Calculated properties

| Crystal | Space group | Functional | Electronic DOS in a window of about ±0.4 eV centered on the Fermi energy [states/eV per atom] |
|---|---|---|---|
| monoclinic TaV₃N₃ | C2/m | BEEF-vdW | 0.626 |